| formula | system | functional | remark | substitution energy [eV] |
|---|---|---|---|---|
| chalcopyrite cadmium tin diarsenide | Ga_{Cd} center, 1/8 substitution | SG4 | doubtful | -0.07 |